First-principles data

Within B2GP-PLYP-D3(BJ)//ωB97X-D3(BJ), H⁻ production by DEA to gas-phase O₂CH with CO₂ as the neutral fragment (parent molecule: the neutral radical of the formato ligand) (remark: not checked against measurements) is found to have a 0 K thermochemical limit for the reaction of -1.28 eV.
Within ωB97M-V//ωB97X-D3(BJ), the gas-phase DI channel e⁻ + BHI₂ → 2e⁻ + BI₂⁺ + H (remark: not checked against measurements) is found to have a 0 K thermochemical limit for the reaction of 11.12 eV.
the gas-phase dissociative electron attachment e⁻ + SbH2(iPr) → SbH(iPr)⁻ + H was studied in ωB97M-V//ωB97X-D3(BJ) (remark: not checked against measurements), where its 0 K thermochemical limit for the reaction equals 1.61 eV.
Within B2GP-PLYP-D3(BJ)//ωB97X-D3(BJ), the gas-phase dissociative electron attachment e⁻ + Si(iPr)F2 → SiF2 + iPr⁻ (remark: not checked against measurements) is found to have a 0 K thermochemical limit for the reaction of 1.84 eV.
Within CCSD(T)//ωB97X-D3(BJ), the gas-phase dissociative ionization e⁻ + SiMe3I → SiMe2I + CH3⁺ + 2 e⁻ (remark: not checked against measurements) is found to have a 0 K thermochemical limit for the reaction of 13.68 eV.
the gas-phase dissociative electron attachment e⁻ + InMe(NEtMe) → InMe + NEtMe⁻ was studied in B2GP-PLYP-D3(BJ)//ωB97X-D3(BJ) (remark: not checked against measurements), where its 0 K thermochemical limit for the reaction equals 0.50 eV.
Within PBE0-D3(BJ)//ωB97X-D3(BJ), the gas-phase dissociative ionization e⁻ + PO2F → PO2 + F⁺ + 2 e⁻ (remark: not checked against measurements) is found to have a 0 K thermochemical limit for the reaction of 22.43 eV.
the gas-phase dissociative electron attachment e⁻ + ZrH2Cl2 → ZrHCl2 + H⁻ was studied in CCSD(T)//ωB97X-D3(BJ) (remark: not checked against measurements), where its 0 K thermochemical limit for the reaction equals 2.28 eV.
the gas-phase ion-pair formation e⁻ + LaCl2(NHMe) → LaCl2⁻ + NHMe⁺ (rearranged) + e⁻ was studied in r2SCAN-D4//ωB97X-D3(BJ) (remark: not checked against measurements), where its 0 K thermochemical limit for the reaction equals 8.69 eV.
Within ωB97M-V//ωB97X-D3(BJ), the gas-phase dissociative electron attachment e⁻ + WPhCl5 → WPhCl4 + Cl⁻ (remark: not checked against measurements; far from the other functionals) is found to have a 0 K thermochemical limit for the reaction of -1.98 eV.
the gas-phase dissociative ionization e⁻ + RhCp(C2H4) → Rh(C2H4) + Cp⁺ + 2 e⁻ was studied in r2SCAN-D4//ωB97X-D3(BJ) (remark: not checked against measurements), where its 0 K thermochemical limit for the reaction equals 11.47 eV.
the gas-phase ion-pair formation e⁻ + GeMe(OH) → GeMe⁺ + OH⁻ + e⁻ was studied in PBE0-D3(BJ)//ωB97X-D3(BJ) (remark: not checked against measurements), where its 0 K thermochemical limit for the reaction equals 9.71 eV.
Within ωB97M-V//ωB97X-D3(BJ), the gas-phase ion-pair formation e⁻ + Fe(OH)(Me-amd) → Fe(Me-amd)⁺ + OH⁻ + e⁻ (Me-amd: N,N'-dimethylacetamidinato) (remark: not checked against measurements) is found to have a 0 K thermochemical limit for the reaction of 8.87 eV.
the gas-phase ion-pair formation e⁻ + RhMe(CO)3 → RhMe(CO)2⁻ + CO⁺ + e⁻ was studied in r2SCAN-D4//ωB97X-D3(BJ) (remark: not checked against measurements), where its 0 K thermochemical limit for the reaction equals 13.94 eV.
the gas-phase dissociative ionization e⁻ + GaCl(PH3) → GaCl + PH3⁺ + 2 e⁻ was studied in ωB97M-V//ωB97X-D3(BJ) (remark: not checked against measurements), where its 0 K thermochemical limit for the reaction equals 9.96 eV.
Within PBE0-D3(BJ)//ωB97X-D3(BJ), the gas-phase dissociative ionization e⁻ + Co(CO)(NO)(SMe2) → Co(CO)(SMe2)⁺ + NO + 2 e⁻ (remark: not checked against measurements) is found to have a 0 K thermochemical limit for the reaction of 7.68 eV.
Within PBE0-D3(BJ)//ωB97X-D3(BJ), the gas-phase dissociative electron attachment e⁻ + PCl5 → PCl4 + Cl⁻ (remark: not checked against measurements) is found to have a 0 K thermochemical limit for the reaction of -1.23 eV.
Within ωB97M-V//ωB97X-D3(BJ), the gas-phase electron-impact dissociative ionization RuOBr₂ + e⁻ → O⁺ + RuBr₂ + 2e⁻ (remark: not checked against measurements; a ground state's spin is unsure) is found to have a 0 K thermochemical limit for the reaction of 17.87 eV.
the gas-phase ion-pair formation e⁻ + WCl5(NCMe) → WCl4(NCMe)⁺ + Cl⁻ + e⁻ (NCMe: acetonitrile) was studied in B2GP-PLYP-D3(BJ)//ωB97X-D3(BJ) (remark: not checked against measurements), where its 0 K thermochemical limit for the reaction equals 6.42 eV.
Within ωB97M-V//ωB97X-D3(BJ), the gas-phase dissociative ionization e⁻ + Mo(NtBu)2(NH2) → Mo(NtBu)(NH2) + NtBu⁺ (rearranged) + 2 e⁻ (remark: not checked against measurements) is found to have a 0 K thermochemical limit for the reaction of 10.65 eV.
Within CCSD(T)//ωB97X-D3(BJ), F⁻ formation from gas-phase LuF by electron attachment with loss of atomic Lu (remark: not checked against measurements; includes a large, rough spin-orbit shift; an atom's spin-orbit lowering may be too small) is found to have a 0 K thermochemical limit for the reaction of 4.03 eV.
the gas-phase electron-impact dissociative ionization GeH(GeH₃) + e⁻ → H⁺ + Ge(GeH₃) + 2e⁻ was studied in B2GP-PLYP-D3(BJ)//ωB97X-D3(BJ) (remark: not checked against measurements), where its 0 K thermochemical limit for the reaction equals 16.38 eV.
the gas-phase electron-impact dissociative ionization Zr(SiH₃)Cl₃ + e⁻ → Cl⁺ + Zr(SiH₃)Cl₂ + 2e⁻ was studied in B2GP-PLYP-D3(BJ)//ωB97X-D3(BJ) (remark: not checked against measurements), where its 0 K thermochemical limit for the reaction equals 18.08 eV.
Within PBE0-D3(BJ)//ωB97X-D3(BJ), electron-induced heterolytic cleavage of gas-phase BaO into the Ba cation and the O anion (remark: not checked against measurements) is found to have a 0 K thermochemical limit for the reaction of 9.46 eV.